DFT results

OH-terminated a-InGaZnO4 (rearranged) after substitution of Br for 3.4 OH per nm², lateral cell area of 1.16 nm² / r²SCAN+rVV10 (remark: a rebuilt layer, which a real surface needn't reach; one patch of a glass that a learned potential made) / average Bader charge, before surface modification, on surface Ga atoms that receive 1 added Br: 1.92 e / mean Bader charge of surface Ga bonded to 1 added Br, after modification: 1.80 e / average initial length of the Ga–O back bonds left unbroken by the modification, for surface Ga atoms that bond to 1 added Br: 1.877 Å / ⟨d(Ga–O)⟩ of the intact back bonds after modification for surface Ga bonded to 1 of the added Br atoms: 1.852 Å
4.4 HF/nm² adsorbed on fluorinated α-Al2O3(0001) with an initial bridging-F coverage of 15.3 nm⁻², lateral cell area of 1.37 nm² / r²SCAN+rVV10 (remark: a rebuilt layer, which a real surface needn't reach) / mean Bader charge on the unmodified surface, lifted O bonded to 3 added H: -1.73 e / mean Bader charge of lifted surface O bonded to 3 H from the added atoms, after modification: -1.22 e
Si(100)-(2×1) slab with one H per dimer atom, after 5.1 HCl molecules per nm² are adsorbed, lateral cell area of 1.18 nm² / r²SCAN+rVV10 (remark: a rebuilt layer, which a real surface needn't reach) / average Bader charge, before surface modification, on surface Si atoms that receive 1 added H: 0.45 e / mean Bader charge of surface Si bonded to 1 added H, after modification: 1.30 e / pre-modification average Si–Si back-bond distance (bonds that remain unbroken) at surface Si sites that bind 1 added H: 2.359 Å / dbb(Si–Si), mean over intact back bonds, after modification, surface Si bonded to 1 added H: 2.349 Å
otherwise bare amorphous HfO2 slab carrying 7.5 adsorbed HF per nm², lateral cell area of 1.20 nm² / r²SCAN+rVV10 (remark: a rebuilt layer, which a real surface needn't reach; one patch of a glass that a learned potential made) / mean Bader charge on the unmodified surface, lifted Hf bonded to 4 added F: 2.66 e / mean Bader charge of lifted surface Hf bonded to 4 F from the added atoms, after modification: 2.85 e / average pre-modification Hf–O bond distance over the unbroken backbonds of lifted surface Hf coordinated to 4 added F: 1.999 Å / average length of the intact Hf–O back bonds after surface modification (lifted surface Hf bonded to 4 added F): 2.200 Å
hydroxylated anatase TiO2(001), with 4.7 terminal OH per nm², after replacing 1.6 OH per nm² by Cl, lateral cell area of 1.28 nm² / r²SCAN+rVV10 / average Bader charge, before surface modification, on surface Ti atoms that receive 1 added Cl: 2.32 e / mean Bader charge of surface Ti bonded to 1 added Cl, after modification: 2.26 e / average initial length of the Ti–O back bonds left unbroken by the modification, for surface Ti atoms that bond to 1 added Cl: 1.909 Å / ⟨d(Ti–O)⟩ of the intact back bonds after modification for surface Ti bonded to 1 of the added Cl atoms: 1.907 Å
rearranged form of amorphous Si3N4 with F and NH, after replacing 2.6 N per nm² by 3 F each, lateral cell area of 1.16 nm² / r²SCAN+rVV10 (remark: a rebuilt layer, which a real surface needn't reach; one patch of a glass that a learned potential made) / average Bader charge, before surface modification, on surface Si atoms that receive 1 added F: 3.22 e / mean Bader charge of surface Si bonded to 1 added F, after modification: 3.28 e / average initial length of the Si–N back bonds left unbroken by the modification, for surface Si atoms that bond to 1 added F: 1.739 Å / ⟨d(Si–N)⟩ of the intact back bonds after modification for surface Si bonded to 1 of the added F atoms: 1.710 Å
bare Al(111) following chlorine adsorption, 10.9 × 10¹⁴ cm⁻² Cl added, lateral cell area of 0.83 nm² / r²SCAN+rVV10 (remark: a rebuilt layer, which a real surface needn't reach) / average Bader charge, before surface modification, on surface Al atoms that receive 1 added Cl: 0.01 e / mean Bader charge of surface Al bonded to 1 added Cl, after modification: 0.38 e / pre-modification average Al–Al back-bond distance (bonds that remain unbroken) at surface Al sites that bind 1 added Cl: 2.835 Å / dbb(Al–Al), mean over intact back bonds, after modification, surface Al bonded to 1 added Cl: 2.834 Å
initially bare TiN(111), ending in Ti, after replacing 3.2 N per nm² by 3 Cl each, lateral cell area of 0.93 nm² / r²SCAN+rVV10 (remark: r2SCAN+rVV10's magnetism here may be an artefact) / average Bader charge, before surface modification, on surface Ti atoms that receive 2 added Cl: 1.04 e / mean Bader charge of surface Ti bonded to 2 added Cl, after modification: 1.29 e / average initial length of the Ti–N back bonds left unbroken by the modification, for surface Ti atoms that bond to 2 added Cl: 2.059 Å / ⟨d(Ti–N)⟩ of the intact back bonds after modification for surface Ti bonded to 2 of the added Cl atoms: 2.046 Å
initially bare AlN(10-10), after adsorbing 19.4 F per nm², 0.93 nm² cell / r²SCAN+rVV10 (remark: a rebuilt layer, which a real surface needn't reach) / average Bader charge, before surface modification, on surface Al atoms that receive 1 added F: 2.49 e / mean Bader charge of surface Al bonded to 1 added F, after modification: 2.53 e / average initial length of the Al–N back bonds left unbroken by the modification, for surface Al atoms that bond to 1 added F: 1.868 Å / ⟨d(Al–N)⟩ of the intact back bonds after modification for surface Al bonded to 1 of the added F atoms: 1.878 Å
fluorine-terminated rutile SnO2(110) (terminal F: 4.7 nm⁻², bridging F: 4.7 nm⁻²) after O → 2 F substitution at 1.6 sites/nm², lateral cell area of 1.29 nm² / r²SCAN+rVV10 (remark: a rebuilt layer, which a real surface needn't reach; sensitive to the slab's thickness) / average Bader charge, before surface modification, on surface Sn atoms that receive 1 added F: 2.65 e / mean Bader charge of surface Sn bonded to 1 added F, after modification: 2.68 e / average initial length of the Sn–O back bonds left unbroken by the modification, for surface Sn atoms that bond to 1 added F: 2.077 Å / ⟨d(Sn–O)⟩ of the intact back bonds after modification for surface Sn bonded to 1 of the added F atoms: 2.061 Å
bare Cu(111) following bromine adsorption, 6.1 × 10¹⁴ cm⁻² Br added, lateral cell area of 0.66 nm² / r²SCAN+rVV10 / average Bader charge, before surface modification, on surface Cu atoms that receive 1 added Br: -0.03 e / mean Bader charge of surface Cu bonded to 1 added Br, after modification: 0.12 e / pre-modification average Cu–Cu back-bond distance (bonds that remain unbroken) at surface Cu sites that bind 1 added Br: 2.513 Å / dbb(Cu–Cu), mean over intact back bonds, after modification, surface Cu bonded to 1 added Br: 2.511 Å
initially bare wurtzite ZnO(10-10) with 6.0 × 10¹⁴ O cm⁻² each replaced by 2 F, lateral cell area of 1.34 nm² / r²SCAN+rVV10 / mean Bader charge on the unmodified surface, lifted Zn bonded to 3 added F: 1.24 e / mean Bader charge of lifted surface Zn bonded to 3 F from the added atoms, after modification: 1.44 e
HCl-treated bixbyite Y2O3(111) (bare before treatment, 3.1 HCl/nm² adsorbed), lateral cell area of 1.94 nm² / r²SCAN+rVV10 (remark: a rebuilt layer, which a real surface needn't reach) / average Bader charge, before surface modification, on surface O atoms that receive 1 added H: -1.45 e / mean Bader charge of surface O bonded to 1 added H, after modification: -1.36 e / average initial length of the O–Y back bonds left unbroken by the modification, for surface O atoms that bond to 1 added H: 2.202 Å / ⟨d(O–Y)⟩ of the intact back bonds after modification for surface O bonded to 1 of the added H atoms: 2.424 Å
RuAl(110) surface carrying 16.0 adsorbed nitrogen atoms per nm², with no adsorbates beforehand, lateral cell area of 1.00 nm² / r²SCAN+rVV10 (remark: a rebuilt layer, which a real surface needn't reach; r2SCAN+rVV10's magnetism here may be an artefact) / mean Bader charge on the unmodified surface, lifted Al bonded to 3 added N: 1.72 e / mean Bader charge of lifted surface Al bonded to 3 N from the added atoms, after modification: 2.43 e / average pre-modification Al–Ru bond distance over the unbroken backbonds of lifted surface Al coordinated to 3 added N: 2.578 Å / average length of the intact Al–Ru back bonds after surface modification (lifted surface Al bonded to 3 added N): 2.637 Å
initially bare NiAl(110), after adsorbing 26.0 F per nm², 0.92 nm² cell / r²SCAN+rVV10 (remark: a rebuilt layer, which a real surface needn't reach) / mean Bader charge on the unmodified surface, lifted Al bonded to 3 added F: 1.68 e / mean Bader charge of lifted surface Al bonded to 3 F from the added atoms, after modification: 2.24 e / average pre-modification Al–Ni bond distance over the unbroken backbonds of lifted surface Al coordinated to 3 added F: 2.482 Å / average length of the intact Al–Ni back bonds after surface modification (lifted surface Al bonded to 3 added F): 2.438 Å
originally pristine α-quartz SiO2(0001) siloxane surface that has adsorbed 0.7 HCl per square nanometer, lateral cell area of 1.44 nm² / r²SCAN+rVV10 (remark: a rebuilt layer, which a real surface needn't reach) / average Bader charge, before surface modification, on surface Si atoms that receive 1 added Cl: 3.35 e / mean Bader charge of surface Si bonded to 1 added Cl, after modification: 3.30 e / average initial length of the Si–O back bonds left unbroken by the modification, for surface Si atoms that bond to 1 added Cl: 1.607 Å / ⟨d(Si–O)⟩ of the intact back bonds after modification for surface Si bonded to 1 of the added Cl atoms: 1.610 Å
fluorinated β-Ga2O3(010) (rearranged, terminal + bridging F) with 5.8 HF/nm² adsorbed, lateral cell area of 1.37 nm² / r²SCAN+rVV10 (remark: a rebuilt layer, which a real surface needn't reach) / average Bader charge, before surface modification, on surface Ga atoms that receive 1 added F: 2.08 e / mean Bader charge of surface Ga bonded to 1 added F, after modification: 2.13 e / average intact back-bond distance to F and O prior to modification, for surface Ga subsequently coordinated by 1 added F: 1.962 Å / post-modification mean length of intact back-bonds to F and O at surface Ga sites with 1 added F: 1.943 Å
4H-SiC(0001), with one H on each top Si atom, after adsorbing 4.1 HF per nm², lateral cell area of 0.98 nm² / r²SCAN+rVV10 (remark: a rebuilt layer, which a real surface needn't reach; on the hexagonally stacked one of this polytype's two terraces) / mean Bader charge on the unmodified surface, lifted C bonded to 1 added H: -2.89 e / mean Bader charge of lifted surface C bonded to 1 H from the added atoms, after modification: -1.54 e / average pre-modification C–Si bond distance over the unbroken backbonds of lifted surface C coordinated to 1 added H: 1.879 Å / average length of the intact C–Si back bonds after surface modification (lifted surface C bonded to 1 added H): 1.862 Å